cubic AlNi (Pm-3m, #221), La dissolved, rich limits set by the pure elements or spontaneous vacancies, ignoring other compounds by PBEsol on r²SCAN geometries (remark: the same calculation in r2SCAN missed its lab check; may not be converged with the cell's size; this route is in doubt) → Ni-rich equilibrium activation enthalpy of diffusion via V_Ni, with its most stable site as the zero of energy 5.79 eV, equilibrium E$_a$ for Ni-vacancy-assisted diffusion from the ground-state site, Al-rich 2.44 eV
NiSi2 (Fm-3m), dissolved Co, rich limits set by the pure elements or spontaneous vacancies, ignoring other compounds by optB86b-vdW on r²SCAN geometries (remark: the same calculation in r2SCAN missed its lab check; this route is in doubt) → Ni-rich equilibrium activation enthalpy of diffusion via V_Ni, with its most stable site as the zero of energy 5.82 eV, equilibrium E$_a$ for Si-vacancy-assisted diffusion from the ground-state site, Ni-rich 1.61 eV, equilibrium E$_a$ for Ni-vacancy-assisted diffusion from the ground-state site, Si-rich 4.82 eV, Si-rich equilibrium activation enthalpy of diffusion via V_Si, with its most stable site as the zero of energy 3.56 eV
Ni3Si (Pm-3m), dissolved Zn, rich limits set by the pure elements or spontaneous vacancies, ignoring other compounds by RPBE on r²SCAN geometries (remark: the same calculation in r2SCAN missed its lab check; this route is in doubt) → Ni-rich equilibrium activation enthalpy of diffusion via V_Ni, with its most stable site as the zero of energy 3.04 eV, equilibrium E$_a$ for Ni-vacancy-assisted diffusion from the ground-state site, Si-rich 1.62 eV
orthorhombic NiSi (Pnma, #62), Ir dissolved, rich limits set by the pure elements or spontaneous vacancies, ignoring other compounds by optB86b-vdW on r²SCAN geometries (remark: the same calculation in r2SCAN missed its lab check) → Ni-rich equilibrium activation enthalpy of diffusion via V_Ni, with its most stable site as the zero of energy 4.63 eV, equilibrium E$_a$ for Ni-vacancy-assisted diffusion from the ground-state site, Si-rich 3.65 eV
Ni2Si (Pnma), dissolved V, rich limits set by the pure elements or spontaneous vacancies, ignoring other compounds by RPBE on r²SCAN geometries (remark: the same calculation in r2SCAN missed its lab check) → Ni-rich equilibrium activation enthalpy of diffusion via V_Ni, with its most stable site as the zero of energy 3.19 eV, equilibrium E$_a$ for Ni-vacancy-assisted diffusion from the ground-state site, Si-rich 1.76 eV
trigonal Al$_3$Ni$_2$ (P-3m1, #164), Bi dissolved, rich limits set by the pure elements or spontaneous vacancies, ignoring other compounds by optB86b-vdW on r²SCAN geometries (remark: the same calculation in r2SCAN missed its lab check; this route is in doubt) → Ni-rich equilibrium activation enthalpy of diffusion via V_Ni, with its most stable site as the zero of energy 6.64 eV, equilibrium E$_a$ for Al-vacancy-assisted diffusion from the ground-state site, Ni-rich 2.40 eV, equilibrium E$_a$ for Ni-vacancy-assisted diffusion from the ground-state site, Al-rich 2.52 eV, Al-rich equilibrium activation enthalpy of diffusion via V_Al, with its most stable site as the zero of energy 3.42 eV